Calculated properties

rev-vdW-DF2 on r²SCAN+rVV10 geometries predicts that the reaction Zr-O + NH3 → Zr-NH2 + H-O of one molecule with one Zr-O bond in ZrSiO4 glass (at one 1.93 Å bond picked for a low transition state and for a low product, with the attacked Zr bonded to 7 O, and the leaving O to 2 Zr at an angle of 116° to the bond) (remark: not checked against measurements; a learned potential made the glass; other bonds change too; the search is unsure in glasses with a metal) has an energy of the molecule beside the bond before it reacts (relative to the free gas and the empty glass) of -0.59 eV.
HSE06-D3(BJ) on r²SCAN+rVV10 geometries predicts that a bilayer of H-WSTe (S-W-Te from the bottom) in AbA CaC stacking (sites lettered from the bottom, anions in capitals) (remark: not checked against measurements; sensitive to the layer spacing, which this method didn't relax) has an energy relative to AbA BcB stacking of 27.46 meV per unit cell.
LAK on r²SCAN geometries predicts that an O atom (bonded to 2 In and 2 Zn at 2.01 to 2.15 Å) in amorphous InGaZnO_x (In/Ga/Zn molar ratio 1/1/4) (defect-free, quenched sample 5) (remark: such values missed their lab check; a learned potential made the glass) has a quadrupole coupling C_Q of ¹⁷O of 1.69 MHz.
CCSD(T)//ωB97X-D3(BJ) gives the gas-phase dissociative ionization e⁻ + BMe2(OSiMe3) → BMe2 + OSiMe3⁺ (rearranged) + 2 e⁻ (remark: not checked against measurements) a thermochemical threshold energy at 0 K of 12.51 eV.
ωB97M-V//r²SCAN+rVV10 predicts that the reaction Hf* + F* + CF3COOH(g) → Hf(CF3COO)* + HF(g) at a top Hf atom (originally bonded to 6 F; already out on the surface, 6.3 Å from its lattice site) on fluorinated monoclinic HfO2(-111), with 18.3 F per nm² (in a rebuilt form of the surface, 1.31 nm² cell) (remark: not checked against measurements; the surface has many rebuilt forms, and lower ones may exist; the surface is metastable, as it has a lower form) has a reaction energy of the ligand's uptake of -0.41 eV.
LC-ωPBE-D3(BJ)/SMD//B3LYP-D4 gives the aqueous oxidation of the Si-Si bond of Si(OH)3-SiH2F (a cluster model of silicon) by peracetic acid (3 further explicit waters, etchant at 1 mol/L, multistep oxidation) (remark: this method missed its lab check; in ωB97M-V/SMD it lies below a neighboring minimum, so is no barrier from that side) a Gibbs energy of the first transition state relative to the separated reactants (Si-O forms and H transfer, 25 °C) of 26.4 kJ/mol.
r²SCAN-D4/SMD//B3LYP-D4 gives the aqueous cleavage of the Ti-O bond of Ti(OH)F2-OTi(OH)3 (a cluster model of TiO2) by HF with H3O⁺ (3 further explicit waters, etchant at 1 mol/L, its parts already together, an alternative to the lowest path found, a path on which the metal first binds the new group) (remark: this method missed its lab check; the metal has fewer neighbors than in many solids, so may react far more easily than its film; the metal may hold too few waters; ωB97M-V's barriers on metals are below measured ones; forms with a further bridge, which can be much lower, were left out) a Gibbs energy barrier at 25 °C (largest rise from the reactants or any minimum reached first) of 68.9 kJ/mol.
DFT-HSE06 predicts that a W_In-F_O pair in IGZO (space group P2/m, #10) (with its cations ordered, on the In site with 6 O neighbours at a mean 2.19 Å and the O site with 1 Ga + 3 In neighbours at a mean 2.15 Å, net spin 1 μB at charge +3 and 2 μB at charge +2) (remark: the pair isn't bound at some charges; such barriers missed their lab check, and real ones can be far lower) has a classical capture barrier from the configuration-coordinate curves (hole capture at charge +2) of 0.92 eV.